Crystal  Symmetry  Functional  Density of electronic states g(E) within roughly 0.4 eV on either side of the Fermi level [states/eV per atom]
AlTaSe4  I41md  DFT-r2SCAN  0.196